hydrogenated amorphous silicon carbonitride (SiCN:H) with 39% H (modelled as Si36N22C28H54), one CO molecule, at one cell's lowest site, centred 2.78 Å from the nearest atom of the undisturbed glass, closest contact C to H 2.69 Å, at rest
functional: r2SCAN+rVV10
remark: the glass is a bond-switching model; for the intact gas, which may also react with the glass
total Bader charge of the molecule: -0.02 e
bond length of the molecule: 1.136 Å
maximum displacement d_max of any glass atom: 0.10 Å
distortion energy of the glass matrix: 0.01 eV